Calculated properties

| Formula | System | Functional | Remark | Transition-state energy relative to the separately adsorbed reactants [eV] |
|---|---|---|---|---|
| hfac* + O* → CF<sub>3</sub>C(O)CC(CF<sub>3</sub>)O* + OH* over the (100) facet of Ir | hfac: hexafluoroacetylacetonate | RPBE//rev-vdW-DF2 | the barrier may be too low, as DFT didn't follow the whole path | 1.03 |
| cod* + O* -> cyclo[CCH<sub>2</sub>CH<sub>2</sub>CHCHCH<sub>2</sub>CH<sub>2</sub>CH]* + OH* on rhodium (100) | cod: 1,5-cyclooctadiene | rev-vdW-DF2 | this method missed its lab check | 0.88 |